Q: What does r²SCAN with HSE06 band edges give for hydrogen at an interstitial site ($\mathrm{H_{i}}$) in CdSiAsP [#9] (in the growth that favours it most)?
A: The ΔE$_f$(q = +1) with the Fermi energy at the VBM is 0.66 eV and the ΔE$_f$(q = -1) with the Fermi energy at the VBM is 2.86 eV.